DFT results

double perovskite MoErSr₂O₆ by r2SCAN+U => elastic stiffness constant C11 235 GPa, elastic stiffness constant C12 126 GPa, elastic stiffness constant C13 102 GPa, elastic stiffness constant C22 227 GPa, elastic stiffness constant C23 89.5 GPa, elastic stiffness constant C33 250 GPa
NiMnP2O7 (space group C2) by r2SCAN+U => elastic stiffness constant C44 85.2 GPa, elastic stiffness constant C55 72.4 GPa, elastic stiffness constant C66 29.9 GPa, elastic stiffness constant C15 6.5 GPa, elastic stiffness constant C25 24.8 GPa, elastic stiffness constant C35 16.2 GPa
Al₂Ir₂Co₂MnTi (space group P4̄m2) by r²SCAN => elastic stiffness constant C11 369 GPa, elastic stiffness constant C12 88.4 GPa, elastic stiffness constant C13 162 GPa, elastic stiffness constant C33 297 GPa, elastic stiffness constant C44 146 GPa, elastic stiffness constant C66 70.4 GPa
V5O12 (space group P1) by r2SCAN+U => elastic stiffness constant C24 -19.8 GPa, elastic stiffness constant C25 4.8 GPa, elastic stiffness constant C26 21.5 GPa, elastic stiffness constant C34 6.5 GPa, elastic stiffness constant C35 -13.9 GPa, elastic stiffness constant C36 -1.0 GPa
Ni₂Fe₃SbP₆O₂₄ (space group R3) by r2SCAN+U => elastic stiffness constant C15 0.4 GPa
Al₄AuBa₃ (space group Pmmn) by r²SCAN => elastic stiffness constant C11 49.4 GPa, elastic stiffness constant C12 20.0 GPa, elastic stiffness constant C13 22.9 GPa, elastic stiffness constant C22 46.5 GPa, elastic stiffness constant C23 14.1 GPa, elastic stiffness constant C33 76.6 GPa
Y₂BaGe₃O₁₀ (space group P2₁/m) by r²SCAN => elastic stiffness constant C11 160 GPa, elastic stiffness constant C12 74.2 GPa, elastic stiffness constant C13 66.7 GPa, elastic stiffness constant C22 121 GPa, elastic stiffness constant C23 63.9 GPa, elastic stiffness constant C33 177 GPa
Ba₅Ge₂Te₂ (space group Cmce) by r2SCAN+rVV10 => elastic stiffness constant C44 21.2 GPa, elastic stiffness constant C55 17.7 GPa, elastic stiffness constant C66 10.9 GPa